{"formula": "Al2LaO6Y", "sg": "I-42m, No. 121", "case": "-0.8% biaxial strain in the (001) plane", "xc": "DFT-PBEsol", "remark": "doubtful", "hole effective mass (harmonic mean over directions) [m_0]": 1.001}
{"formula": "LiO6RbTa2", "sg": "Fm-3m, No. 225", "xc": "DFT-PBEsol", "remark": "doubtful", "hole effective mass (harmonic mean over directions) [m_0]": 1.533}
{"formula": "tetragonal calcium titanate perovskite", "case": "-2% uniaxial strain along [110]", "xc": "DFT-PBEsol", "hole effective mass (harmonic mean over directions) [m_0]": 0.654}
{"formula": "AlInO6Sc2", "sg": "R3, No. 146", "case": "+1.5% biaxial strain in the (0001) plane", "xc": "DFT (LDA)", "hole effective mass (harmonic mean over directions) [m_0]": 1.272, "E(ε) − E(0) [meV/atom]": 6.008, "average in-plane stress (σxx + σyy)/2 (tensile > 0) [GPa]": 5.948}
{"formula": "C5GeSi4", "sg": "P3m1, No. 156", "xc": "DFT-r2SCAN", "hole effective mass (harmonic mean over directions) [m_0]": 0.547}
{"formula": "BiLi6Sb", "sg": "R-3m, No. 166", "case": "+0.5% biaxial strain in the (0001) plane", "xc": "DFT-r2SCAN", "hole effective mass (harmonic mean over directions) [m_0]": 0.253, "E(ε) − E(0) [meV/atom]": 0.294, "average in-plane stress (σxx + σyy)/2 (tensile > 0) [GPa]": 0.551}
{"formula": "MoS5Se3W3", "sg": "Pm, No. 6", "xc": "GLLB-SC", "hole effective mass (harmonic mean over directions) [m_0]": 0.834}
{"formula": "TiWO5", "sg": "Pm", "case": "-1% biaxial strain in the (001) plane", "xc": "DFT-r2SCAN", "hole effective mass (harmonic mean over directions) [m_0]": 1.884, "E(ε) − E(0) [meV/atom]": 3.741, "average in-plane stress (σxx + σyy)/2 (tensile > 0) [GPa]": -4.836}
{"formula": "AlGa5N6", "sg": "P3m1, No. 156", "xc": "DFT-PBEsol", "hole effective mass (harmonic mean over directions) [m_0]": 0.532}
{"formula": "O8TiZr3", "sg": "Pmmm, No. 47", "xc": "DFT-PBEsol", "remark": "doubtful", "hole effective mass (harmonic mean over directions) [m_0]": 0.663}
{"formula": "BeLa2As2Te", "sg": "P-6m2", "xc": "DFT-r2SCAN", "hole effective mass (harmonic mean over directions) [m_0]": 0.497}
{"formula": "AgKO6Ta2", "sg": "R32, No. 155", "xc": "DFT-PBE", "remark": "doubtful", "hole effective mass (harmonic mean over directions) [m_0]": 1.693}